Computed values

Compound & Space group & Case & Method & Result \\
\hline
aluminium thiophosphate (AlPS$_{4}$) & P$\bar{4}$2c & - & PBE+D3(BJ) & lowest zone-center optical phonon frequency (negative if imaginary) 69.41 cm^-1; average high-frequency dielectric constant 4.650; directionally averaged long-wavelength refractive index 2.156; n$_{e}$ − n$_{o}$ -0.023 \\
Sr$_{2}$TiRuO$_{6}$ & P4/mmm & - & MACE-MPA-0 (machine-learned potential) & lowest zone-center optical phonon frequency (negative if imaginary) 64.52 cm^-1 \\
CuPt-ordered GaP$_{0.5}$As$_{0.5}$ & R3m & uniaxial strain ε = +3% along [0001] & DFT (PBEsol) & lowest zone-center optical phonon frequency (negative if imaginary) 69.68 cm^-1 \\
Cs3Rb2Cl5 & P4/mmm & - & PET-MAD-S 1.6 (machine-learned potential) & lowest zone-center optical phonon frequency (negative if imaginary) 17.66 cm^-1 \\